Calculated properties

| compound | system | theory | remark | result |
|---|---|---|---|---|
| rupture of the silicon–carbon bond of the low-k organosilicate model compound SiF3-CH3 by H3PO4 in an aqueous medium | associative pathway, 3 additional explicit waters, etchant concentration 1 mol/L | r²SCAN-D4/SMD//B3LYP-D4 | this method missed its lab check | G_rel of the reactant complex (RC) at 25 °C, with the infinitely separated reactants set to zero 29.7 kJ/mol; G(TS1) − G(separated reactants) for Si–O formation at 25 °C 38.7 kJ/mol; Gibbs energy of the addition intermediate at 25 °C measured from the isolated reactants 35.0 kJ/mol; Gibbs energy of the second transition state relative to the separated reactants (Si-O forms, Si-C breaks and H transfer, 25 °C) 140.4 kJ/mol; relative Gibbs energy of the post-reaction complex (25 °C, separated reactants as zero) -52.7 kJ/mol |
| F⁻-promoted Si–O bond hydrolysis of the SiO2 cluster model Si(OSiH3)F2-OSiH3 in water | associative pathway, 3 additional explicit waters, etchant concentration 1 mol/L | PBE0-D3(BJ)/SMD//B3LYP-D4 | this method missed its lab check | G_rel of the reactant complex (RC) at 25 °C, with the infinitely separated reactants set to zero 25.0 kJ/mol; G(TS1) − G(separated reactants) for Si–O formation at 25 °C 48.2 kJ/mol; ΔG of the first intermediate (adduct) vs. separated reactants at 25 °C 6.9 kJ/mol; Gibbs energy ΔG of transition state 2 (transfer of hydrogen) relative to the infinitely separated reactants at 25 °C 25.3 kJ/mol; relative free energy at 25 °C of the adduct formed as the second intermediate, with the sum of the isolated reactants set to zero 12.1 kJ/mol; relative Gibbs energy of TS3 (Si-O scission and H transfer, 25 °C, separated reactants = 0) 44.2 kJ/mol |